Simulation summary

At the RPBE level, CGe2Si2 (space group Cm, No. 8) shows a calculated energy band gap of 0.00 eV.
According to PBEsol, ordered Cd0.5Mg0.5Ga2O4 (space group F-43m, No. 216) has a calculated energy band gap of 2.29 eV.
According to PBE0@PBE, a nanosheet of SSeW has a calculated energy band gap of 3.04 eV.
At the HSE06@PBE level, AgBrClNa (space group R3m, No. 160) ((0001)-plane biaxial strain: -1.5%) shows a calculated energy band gap of 3.63 eV.